First-principles data

## silver chromium telluride (AgCrTe2) (P-3m1)
rSCAN results
net spin moment: 0.76 μB per atom

## MgMn6Sn6 (P6/mmm), spins alternating (10-11) planes
GGA-PBE results
net spin moment: 0.00 μB per atom

## tungsten vanadium nitride (W4VN5) (I4/m), at 4.5 GPa
GGA-PBEsol results
remark: doubtful
net spin moment: 0.21 μB per atom

## VMnO2F4 (P3_1)
PBE+U results
net spin moment: 0.50 μB per atom

## cesium potassium iron arsenide (CsKFe4As4) (Cmmm), uniaxial [100] strain of -2.25%, laterally clamped
GGA-PBE results
net spin moment: 0.33 μB per atom

## intermetallic Ru4CoNiAl6 (Cmmm), (001) biaxial strain, ε_∥ = +2%, ε_⊥ = 0
GGA-PBEsol results
net spin moment: 0.04 μB per atom

## intermetallic NbMn (Cmmm)
r²SCAN results
net spin moment: 1.01 μB per atom

## Mn2AlB2 MAB phase (Cmmm), +2.4% uniaxial strain along [100], other dimensions held
GGA-PBE results
net spin moment: 0.16 μB per atom

## WVSeTe3 (P3m1)
GGA-PBE results
net spin moment: 0.14 μB per atom

## bismuth iron aluminum oxide (Bi2FeAlO6) (Pmm2), (001) biaxial strain, ε = +2%
HSE results
remark: not the ground state
net spin moment: 0.50 μB per atom

## gallium chromium phosphide (GaCrP) (P-62m), +0.8% uniaxial strain parallel to [1-100]
GGA-PBE results
net spin moment: 0.25 μB per atom

## Mn3Co2NiSi6 (Cmmm)
GGA-PBEsol results
net spin moment: 0.30 μB per atom

## intermetallic CoNi3 (Cmmm), (001) biaxial strain, ε = -2%
vdW-DF-cx results
net spin moment: 0.87 μB per atom
measured: unstrained Co0.25Ni0.75 (alloy, fcc, Fm-3m): saturation moment per atom 0.876 μB (298 K)

## Ni7FeGe4O16 (P-1)
PBE+U results
net spin moment: 0.07 μB per atom

## sodium lithium nickel oxide (NaLiNi4O6) (P-3m1)
GGA-PBE results
net spin moment: 0.50 μB per atom

## intermetallic CoPtNi6 (P4/mmm)
r²SCAN results
net spin moment: 0.84 μB per atom

## magnesium cobalt zinc oxide (Mg2CoZn2O5) (R-3m)
r²SCAN results
net spin moment: 0.30 μB per atom

## intermetallic Fe2CoPt2Ni3 (Pmm2)
GGA-PBE results
net spin moment: 1.29 μB per atom

## strontium ruthenium niobium oxide (Sr2RuNbO6) (P4/mmm), at 3 GPa
r²SCAN results
remark: doubtful
net spin moment: 0.10 μB per atom

## Fe3P2O10 (C2/m), +2% uniaxial strain parallel to [100]
BLYP results
net spin moment: 0.78 μB per atom

## Cu2CoSnS4 (Fmm2), +2% uniaxial strain along [001]
GGA-PBEsol results
net spin moment: 0.00 μB per atom

## intermetallic Mg4CePtAg2 (R-3m)
GGA-PBE results
net spin moment: 0.13 μB per atom

## lithium copper cobalt oxide (Li4CuCoO4) (P2/m), (001) biaxial strain, ε = -0.5%
GGA-PBE results
net spin moment: 0.20 μB per atom

## BaCo2As2 (I4/mmm), +4.5% biaxial strain in the (001) plane
GGA-PBEsol results
net spin moment: 0.22 μB per atom

## RuNbLaKO6 (F-43m), -3% uniaxial strain parallel to [111]
GGA-PBEsol results
remark: doubtful
net spin moment: 0.06 μB per atom

## cadmium manganese telluride (CdMnTe2) (P-3m1), -3% uniaxial strain parallel to [0001]
LDA (VWN) results
net spin moment: 1.04 μB per atom

## lead titanium vanadium oxide (Pb2TiVO6) (P4/mmm)
r²SCAN results
net spin moment: 0.10 μB per atom

## lead ruthenium selenide (PbRuSe4) (Cmmm)
GGA-PBE results
net spin moment: 0.00 μB per atom

## TaCoNiSi2 (I-4m2), on the lattice of HfCoNiSi2
GGA-PBE results
net spin moment: 0.20 μB per atom

## copper scandium chromium selenide (CuScCr2Se6) (R3)
GGA-PBEsol results
net spin moment: 0.46 μB per atom

## lithium copper manganese oxide (Li4CuMnO4) (P2/m)
GGA-PBE results
net spin moment: 0.40 μB per atom

## lanthanum iron titanium oxide (La2FeTiO6) (P4/mmm), at 6 GPa
AM05 results
net spin moment: 0.33 μB per atom